r2SCAN meta-GGA run on Pr8B7Cl7 in P-1 finished: single-crystal elastic constant C44 = 25.2 GPa, single-crystal elastic constant C55 = 31.4 GPa, single-crystal elastic constant C66 = 40.1 GPa, single-crystal elastic constant C14 = 1.2 GPa, single-crystal elastic constant C15 = -0.4 GPa, single-crystal elastic constant C16 = 0.0 GPa